First-principles data

At the DFT (PBE) level, Sc2GeSiO7 in No. 8 shows a bulk elastic modulus of 144 GPa.
According to EAM (force field), TaW in Cmmm has a bulk elastic modulus of 248 GPa.
At the MEAM (force field) level, Fe4Co3Ni in No. 65 shows a bulk elastic modulus of 208 GPa.
According to SevenNet-0 (machine-learned potential), TiNb2TaO8 in Pm has a bulk elastic modulus of 184 GPa.
Experimentally, CdSnO3 (phase not stated) has a bulk modulus of 185 GPa. At the DFT-LDA level, CdSnO3 (cadmium metastannate) in No. 155 shows a bulk elastic modulus of 169 GPa.
At the PET-OMat-S+D3(BJ) (machine-learned potential) level, ordered Ga0.2Al0.8As in No. 160 shows a bulk elastic modulus of 72 GPa.
According to DFT-LDA, PbSiGe2 in No. 115 has a bulk elastic modulus of 62 GPa.
According to PET-MAD-S 1.6 (machine-learned potential), ordered W0.5Mo0.5N in No. 156 has a bulk elastic modulus of 242 GPa.
At the PET-OMAD-S (machine-learned potential) level, ordered Ge0.1Si0.9 in No. 44 shows a bulk elastic modulus of 86 GPa.
According to PET-OMat-S (machine-learned potential), ScGaN2 in P3m1 (at 5 GPa) has a bulk elastic modulus of 163 GPa.
According to DFT (PBEsol), B2 ScAg has a bulk elastic modulus of 93 GPa.
At the MACE-MPA-0 (machine-learned potential) level, Zr3Sn3N8 in No. 146 shows a bulk elastic modulus of 95 GPa.
In experiments on GaAs (F-43m), the bulk modulus is 74.66 GPa (298 K, isothermal). According to GFN1-xTB (tight binding), wurtzite gallium monoarsenide in No. 186 has a bulk elastic modulus of 56 GPa.
At the rigid-ion Morse (force field) level, ZrGeSi2O8 in P1 shows a bulk elastic modulus of 8 GPa.
According to PET-OMat-S (machine-learned potential), Mg3AsH3 in No. 221 has a bulk elastic modulus of 49 GPa.
At the GFN1-xTB (tight binding) level, ordered Ga0.5Al0.5As in No. 156 shows a bulk elastic modulus of 61 GPa.
At the GFN1-xTB (tight binding) level, Ga4Al2NAs5 in No. 156 shows a bulk elastic modulus of 65 GPa.
At the DFT (PBEsol) level, Pb2HfTiO6 in No. 123 shows a bulk elastic modulus of 185 GPa.
According to DFT (PBE), CsCl-type TiRu has a bulk elastic modulus of 215 GPa.
At the GFN1-xTB (tight binding) level, ordered W0.25Mo0.75S2 in No. 187 (remark: doubtful: it relaxed to a cell whose proportions differ from the given one's by over 8%) shows a bulk elastic modulus of 56 GPa.
At the PET-MAD-S 1.6+D3(BJ) (machine-learned potential) level, CuGaSTe in No. 160 shows a bulk elastic modulus of 60 GPa.
According to SevenNet-l3i5+D3(BJ) (machine-learned potential), InSbSe2Te in R3m has a bulk elastic modulus of 32 GPa.
At the PET-MAD-S 1.6 (machine-learned potential) level, TiVZn6 in No. 123 shows a bulk elastic modulus of 107 GPa.
According to PBE+D3(BJ), In2Ga2AsSb3 in No. 160 has a bulk elastic modulus of 47 GPa.
According to PET-OMat-S (machine-learned potential), PbSnSe2 in No. 123 has a bulk elastic modulus of 47 GPa.
According to MACE-MPA-0 (machine-learned potential), Mg6CdZnO8 in C2/m has a bulk elastic modulus of 147 GPa.
According to PET-OMat-S (machine-learned potential), Ti3Si3N8 in R3 has a bulk elastic modulus of 196 GPa.
According to PET-MAD-S 1.6 (machine-learned potential), Hf3Zr3TiN7 in No. 107 has a bulk elastic modulus of 223 GPa.
At the SevenNet-0 (machine-learned potential) level, Li2IrReO6 in No. 146 shows a bulk elastic modulus of 131 GPa.
At the DFT (PBEsol) level, CaMgHfGe2 in No. 65 shows a bulk elastic modulus of 80 GPa.
According to DFT (PBE), InAl2P2As in No. 156 has a bulk elastic modulus of 69 GPa.
In the lab, unstrained FeS2 (pyrite, Pa-3) shows a bulk modulus of 143 GPa (from measured single-crystal elastic constants). According to PET-OMAD-S (machine-learned potential), FeS2 (iron disulphide) in No. 58 (on the lattice of FeSe2) has a bulk elastic modulus of 61 GPa.